First-principles data

At the DFT (r2SCAN) level, an O atom (bonded to 1 In and 1 Ga at 1.77 to 2.01 Å) in amorphous In-Ga-O with In:Ga = 1:2 (quenched sample no. 4, free of defects) (remark: such values missed their lab check; a learned potential made the glass) shows an oxygen-17 quadrupolar coupling C_Q of -6.23 MHz and an electric-field-gradient (EFG) asymmetry η of 0.58. According to DFT (r2SCAN), an O atom (bonded to 2 Ga and 1 Zn at 1.84 to 1.95 Å) in amorphous Ga-Zn-O with Ga:Zn = 2:1 (quenched sample no. 8, free of defects) (remark: such values missed their lab check; a learned potential made the glass) has an oxygen-17 quadrupolar coupling C_Q of 5.20 MHz and an electric-field-gradient (EFG) asymmetry η of 0.19. According to HSE06 on r²SCAN geometries, an O atom (bonded to 2 In, 1 Ga and 1 Zn at 1.97 to 2.23 Å) in a-In–Ga–Zn–O with cation ratio In:Ga:Zn = 2:1:1 (quenched sample no. 8, free of defects) (remark: such values missed their lab check; a learned potential made the glass) has an oxygen-17 quadrupolar coupling C_Q of 1.67 MHz. According to LAK on r²SCAN geometries, an O atom (neighbours In at 2.05 Å (which has 4 O), In at 2.28 Å (6 O), In at 2.29 Å (6 O), In at 2.56 Å (7 O); 3.61 Å from the defect) at an O vacancy holding two H (charge 0; as two H on metals; the missing O was bonded to 3 In and 1 Ga; nearest metals In at 1.9 Å, In at 2.1 Å, Ga at 2.4 Å, In at 2.5 Å and In at 3.9 Å) in amorphous In-Ga-O with In:Ga = 1:1 (remark: such values missed their lab check; a learned potential made the glass) has an oxygen-17 quadrupolar coupling C_Q of -3.38 MHz and an electric-field-gradient (EFG) asymmetry η of 0.69.